Simulation summary

* AgGaSe2 (P-4m2): GW (G0W0 from r2SCAN) computed energy band gap 0.88 eV; vs measured: AgGaSe2 (chalcopyrite, I-42d): band gap 1.83 eV (300 K)
* Fe5C2 (C2/c), (001) surface, 9.7 Å film: r²SCAN net spin moment 1.68 μ_B/atom
* monoclinic MgHg3Zn2S6 (Cm, #8), neutral missing S atom (next to 3 Hg and 1 Zn), 36-atom simulation cell, with respect to the elemental phases: PET-OMAD-S (machine-learned potential) energy of formation 1.59 eV
* cubic Rh7Sn (Fm-3m, #225), Ge on the Sn site, substitution level 1/4: GGA-PBEsol energy of substitution -0.20 eV
* 1T-TiSe2, Ca on the Ti site, substitution level 1/9: optB88-vdW (remark: doubtful: it includes the strain energy of another functional's geometry) energy of substitution 0.65 eV
* monoclinic CsKLaBiSe4 (P2/m, #10): r²SCAN average distance between Cs and its 6 nearest neighbours 3.519 Å, average distance between K and its 6 nearest neighbours 3.514 Å
* 2H-WTe2, Ge on the W site, substitution level 1/8: r²SCAN (remark: doubtful: the moment doesn't fit the electron count, so bands are partly filled on this k-mesh) computed energy of the lowest unoccupied state relative to the highest occupied state 0.000 eV
* tetragonal SrHg2In2 (I4/mmm, #139), (100)-oriented surface, film thickness 9.1 Å: r²SCAN E_surf 0.65 J/m²
* monoclinic ZrMoWO8 (Cm, #8): evGW0@r2SCAN strong optical absorption onset E_onset at 10 μm⁻¹ 5.351 eV, 589 nm reflectivity 11.19 %, index of refraction n for 589 nm light 2.006, extinction coefficient at 589 nm 0.000, index of refraction n for 193 nm light 2.648, extinction coefficient at 193 nm 1.018
* tetragonal CrSi (P4/nmm, #129): r²SCAN DOS near EF (about ±0.4 eV) 0.415 states/eV per atom
* MoSi2-type Au2Al (I4/mmm, #139), As on the Al site, substitution level 1/9: r²SCAN DOS near EF (about ±0.4 eV) 0.249 states/eV per atom
* Ru2NiCuAl2 (P4mm), neutral Ni-on-Al antisite (8-fold site), 24-atom cell, from the pure elements: mBEEF (remark: doubtful: it includes the strain energy of another functional's geometry) energy of formation 1.97 eV
* PuBr3-type NdBr3, 2D sheet, 2-layer: rVV10 (remark: doubtful) CBM effective mass 3.10 m0
* RhCu5 (P4/mmm), (110) surface, 11.0 Å film: HISS computed energy band gap 0.00 eV
* orthorhombic MgZn2S2Se (Imm2, #44), (100)-oriented surface, film thickness 7.8 Å: HSE mean nearest-neighbor separation 2.339 Å, film thickness (nucleus to nucleus) 6.383 Å, minimum distance between any two atoms 2.291 Å
* trigonal Ti2W (P-3m1, #164), Nb on the Ti site, substitution level 1/36: r²SCAN energy of substitution -0.13 eV
* monoclinic Ag2HgSiSeTe3 (Cm, #8), (010)-oriented surface, film thickness 13.1 Å: HISS (remark: doubtful: it includes the strain energy of another functional's geometry) E_surf 0.32 J/m²
* hexagonal Ca6AuSb2 (P-62m, #189): PET-OMat-S (machine-learned potential) mean atomic volume 30.9 Å³/atom
* Mg2AgAlTe4 (I-42m), Zn substituting for Al, 1 in 5: HSE (remark: doubtful: it includes the strain energy of another functional's geometry) energy of substitution 1.48 eV
* La3Ag2NiGa2Sn (Amm2): HSE (remark: doubtful) energy of mixing ΔE_mix (reference states: La3Ag2NiSn3 and La3Ag2NiGa3, both in space group P-62m) -3.400 meV atom⁻¹
* orthorhombic NiBi2O6 (Pnnm, #58), neutral Bi self-interstitial, supercell size: 36 atoms: r²SCAN DOS near EF (about ±0.4 eV) 0.214 states/eV per atom
* monoclinic Ba8Au2P (C2/m, #12), (010)-oriented surface, film thickness 9.9 Å: MACE-MPA-0 (machine-learned potential) E_surf 0.22 J/m²
* monoclinic Ba2Cu2BiS5 (C2/m, #12), (010)-oriented surface, film thickness 4.0 Å: HSE computed energy band gap 0.00 eV
* tetragonal ZrTe (P4/nmm, #129), 2D sheet, 3-layer: vdW-DF3-opt2 cleavage energy 0.65 J/m²